Simulation summary

We ran r2SCAN+rVV10 on the reaction Ga(CH3)3(g) → Ga(CH3)2* + CH3* (dissociative adsorption) at the two atoms of one dimer (bare Ge and bare Ge) on otherwise hydrogen-terminated Ge(001) 2x1 surface (A = 2.56 nm² per surface cell) (remark: not checked against measurements) and found that its adsorption energy before reaction (negative if bound) is -0.75 eV and its reaction energy (from the separated reactants to the product) is -2.20 eV.

We ran ωB97M-V//r2SCAN+rVV10 on the reaction CH3(g) + H* → CH4(g) (abstraction by a radical) at a surface Si atom at a step's edge on bilayer-stepped 4H-SiC(000-1):H surface (A = 2.62 nm² per surface cell) (remark: not checked against measurements) and found that its adsorption energy before reaction (negative if bound) is -0.15 eV, its reaction energy (from the separated reactants to the separated products) is -0.71 eV, its reaction energy (from the separated reactants to the adsorbed products, before desorption) is -0.88 eV and its desorption energy of the gaseous product is 0.17 eV.

We ran rev-vdW-DF2//r2SCAN+rVV10 on the reaction O-SiMe3* + GaMe3 → O-GaMe2* + SiMe4 (inhibitor's displacement; following O-H* + SiMe3(NMe2) → O-SiMe3* + HNMe2; the grafted Si is bonded to one O of the surface) on α-cristobalite SiO2(101) with 4.9 single silanols per nm² (1.63 nm² cell) (remark: not checked against measurements) and found that its adsorption energy before reaction (negative if bound) is -0.69 eV, its reaction energy (from the separated reactants to the separated products) is 0.09 eV, its reaction energy (from the separated reactants to the separated products, at the best site found) is -0.13 eV, its reaction energy (from the separated reactants to the adsorbed products, before desorption) is -0.30 eV and its desorption energy of the gaseous product is 0.39 eV.

When the ligand transfer F* + SiCl3(CH3) → Cl* + SiFCl2(CH3), which hands Cl to the added Al atom (originally bonded to 5 F) on α-AlF3(01-12) with one added AlF3 unit (1.92 nm² cell) is calculated with HSE06-D3(BJ)//r2SCAN+rVV10 (remark: not checked against measurements), the adsorption energy before reaction (negative if bound) is -0.77 eV, the reaction energy (from the separated reactants to the separated products) is -0.19 eV, the reaction energy (from the separated reactants to the adsorbed products, before desorption) is -1.27 eV and the desorption energy of the gaseous product is 1.08 eV.

When the etch step (*Si)(*SiH)2SiH + H2O(g) → (*Si)(*SiH)2Si(OH) + H2(g) (H2O replacing H) on Si(110), with one H on each top Si atom (1.25 nm² cell) is calculated with HSE06-D3(BJ)//r2SCAN+rVV10 (remark: not checked against measurements), the adsorption energy before reaction (negative if bound) is -0.13 eV, the reaction energy (from the separated reactants to the separated products) is -0.48 eV, the reaction energy (from the separated reactants to the adsorbed products, before desorption) is -0.54 eV and the desorption energy of the gaseous product is 0.06 eV.

We ran r2SCAN+rVV10 on the reaction SiH2Cl2(g) → SiH2Cl* + Cl* (dissociative adsorption) at the two atoms of one dimer (bare Si and bare Si) on otherwise hydrogen-terminated silicon (001)-(2×1) with one germanium atom in the nearest equivalent top site not bonded to the reaction site (A = 2.36 nm² per surface cell) (remark: not checked against measurements) and found that its adsorption energy before reaction (negative if bound) is -0.39 eV and its reaction energy (from the separated reactants to the product) is -2.33 eV.

We ran HSE06-D3(BJ)//r2SCAN+rVV10 on the etch step (*N)2(*NH)SiCl + HF(g) → (*N)2(*NH)SiF + HCl(g) (HF replacing Cl) on β-Si3N4(0001) with 6.0 NH2 and 6.0 NH per nm² (1.50 nm² cell) (remark: not checked against measurements) and found that its adsorption energy before reaction (negative if bound) is -0.47 eV, its reaction energy (from the separated reactants to the separated products) is -0.42 eV, its reaction energy (from the separated reactants to the adsorbed products, before desorption) is -0.81 eV and its desorption energy of the gaseous product is 0.39 eV.

We ran rev-vdW-DF2//r2SCAN+rVV10 on the ligand transfer O* + SO2Cl2 → O-SO2Cl* + Cl*, which hands Cl to a top Ga atom (originally bonded to 3 O) on clean (010) facet of β-Ga2O3 (surface area of 1.37 nm² per cell) (remark: not checked against measurements; the surface is metastable, as it has a lower form) and found that its adsorption energy before reaction (negative if bound) is -0.77 eV and its reaction energy (from the separated reactants to the product) is -3.21 eV.

We ran HSE06-D3(BJ)//r2SCAN+rVV10 on the reaction NH2* + aniline → NHPh* + NH3 (surface group's replacement) on amorphous Si2N2O with 1.7 NH2, 3.4 OH and 3.4 NH per nm² (in-plane supercell area of 1.18 nm²) (remark: not checked against measurements; one patch of a glass that a learned potential made) and found that its adsorption energy before reaction (negative if bound) is -0.92 eV and its reaction energy (from the separated reactants to the separated products, at the best site found) is -0.38 eV.

We ran r2SCAN+rVV10 on the reaction AlCl3 → AlCl2* + Cl* (dissociative adsorption) on bare α-Al2O3 surface with (0001) orientation (A = 1.37 nm² per surface cell) (remark: not checked against measurements) and found that its adsorption energy before reaction (negative if bound) is -5.70 eV.

When the reaction InCH3(g) + H* → InH(CH3)* (insertion in a surface bond) at a surface P atom on InP(001) 2×2 surface under H coverage (1 H atom per dimer, A_cell = 1.39 nm²) is calculated with HSE06-D3(BJ)//r2SCAN+rVV10 (remark: not checked against measurements), the adsorption energy before reaction (negative if bound) is -0.95 eV and the reaction energy (from the separated reactants to the product) is -1.33 eV.

When the etch step Br2(g) → Br (on 1 Hf and 1 O) + Br (on 2 Hf) (Br2 breaking its Br-Br bond) on bare monoclinic HfO2(001) (1.06 nm² cell) is calculated with ωB97M-V//r2SCAN+rVV10 (remark: not checked against measurements; the surface is metastable, as it has a lower form), the adsorption energy before reaction (negative if bound) is -1.16 eV and the reaction energy (from the separated reactants to the product) is -1.54 eV.

When the reaction Si2H6(g) → Si2H5* + H* (dissociative adsorption) at the two atoms of one dimer (bare Ge and bare Ge) on adsorbate-free Ge0.875Sn0.125(001)-(2×1) with its in-plane lattice constrained to that of Ge (−1.9%) (A = 2.56 nm² per surface cell) is calculated with RPBE//r2SCAN+rVV10 (remark: not checked against measurements; one random arrangement of the alloy), the adsorption energy before reaction (negative if bound) is 0.29 eV and the reaction energy (from the separated reactants to the product) is -0.65 eV.

We ran rev-vdW-DF2//r2SCAN+rVV10 on the reaction PH3(g) → PH2* + H* (dissociative adsorption; PH2 goes to the Ge atom and H to the Sn atom) at neighbouring atoms of two dimers in one row (bare Ge and bare Sn) on bare Ge(001)-2×1 surface (A = 2.56 nm² per surface cell) (remark: not checked against measurements) and found that its adsorption energy before reaction (negative if bound) is -0.81 eV and its reaction energy (from the separated reactants to the product) is -0.63 eV.

When the reaction GaCl3(g) + H* → GaCl2* + HCl(g) (exchange with a surface group; the molecule's Cl atom bonds to the surface group's H atom, and the rest of the molecule stays on the surface) at a surface N adatom on H-passivated GaN(0001) (2×2) surface with N adatoms (A = 1.05 nm² per surface cell) is calculated with RPBE//r2SCAN+rVV10 (remark: not checked against measurements), the adsorption energy before reaction (negative if bound) is -1.76 eV, the reaction energy (from the separated reactants to the separated products) is 1.04 eV, the reaction energy (from the separated reactants to the adsorbed products, before desorption) is 1.06 eV and the desorption energy of the gaseous product is -0.02 eV.

When the etch step HF(g) → F (on 1 W) + H (on 2 W) (HF breaking its H-F bond) on bare W(110) (1.13 nm² cell) is calculated with r2SCAN+rVV10 (remark: not checked against measurements), the adsorption energy before reaction (negative if bound) is -0.41 eV and the reaction energy (from the separated reactants to the product) is -2.03 eV.